Simulation summary

Fe2Al2Si3 [I4/mmm, no. 139] by r2SCAN => magnetic moment 0.00 μB per atom
YIn3O3 [P21/m, no. 11] by r2SCAN => magnetic moment 0.00 μB per atom
NiO2 [P42/mnm, no. 136] by r2SCAN => magnetic moment 0.13 μB per atom
rock-salt SnSe by vdW-DF3-opt2 => magnetic moment 0.00 μB per atom
La2HfTcO7 [C2221, no. 20] by r2SCAN => magnetic moment 0.00 μB per atom
Li2CuFeO4 [P2/c, no. 13] by r²SCAN+U => magnetic moment 0.00 μB per atom
Hg3Cd2Te5 [C2, no. 5] by r²SCAN+rVV10 => magnetic moment 0.00 μB per atom
Cu2C [P-3m1, no. 164] by r2SCAN => magnetic moment 0.00 μB per atom
Tm4ScOsTe4 [Cm, no. 8] by r²SCAN+rVV10 (remark: 4f moments left out) => magnetic moment 0.10 μB per atom
Sc3AsO6 [P21/c, no. 14] by r²SCAN+rVV10 => magnetic moment 0.00 μB per atom
Cu2Zn2O3 [Cmc21, no. 36] by r2SCAN => magnetic moment 0.00 μB per atom
Bi3InO6 [R-3] by r2SCAN => magnetic moment 0.00 μB per atom
NiGeWO6 [Pbcn, no. 60] by r²SCAN+U => magnetic moment 0.00 μB per atom
CoZrRuO6 [P-31c] by r²SCAN+U => magnetic moment 0.00 μB per atom
Ta4CuC3 [P63/mmc, no. 194] by r2SCAN => magnetic moment 0.00 μB per atom
Tl2MoO6 [P-1, no. 2] by r2SCAN => magnetic moment 0.00 μB per atom
MnPdGe2 [Pmc21, no. 26] by r2SCAN => magnetic moment 0.00 μB per atom
Ti5NbC5 [C2/m, no. 12] by r2SCAN => magnetic moment 0.00 μB per atom
Ta2V6Ru16ZnGe7 [Fm-3m, no. 225] by r2SCAN (remark: the magnetic order is undecided) => magnetic moment 0.00 μB per atom
Ta2ReOs3Al2 [Pn-3m] by r2SCAN => magnetic moment 0.00 μB per atom
FeOBr [Pca21] by r²SCAN+U => magnetic moment 0.00 μB per atom
MgCoC [P4/nmm, no. 129] by PBEsol => magnetic moment 0.00 μB per atom
K2SiP2 [Ibam, no. 72] by r2SCAN => magnetic moment 0.00 μB per atom
SrZnSn2 [P21/m, no. 11] by r2SCAN => magnetic moment 0.00 μB per atom